CaCu4In2Sn (R-3m), on the lattice of CaPd4In2Sn
functional: SOGGA
DOS within ~0.2 eV of EF: 0.425 states/eV per atom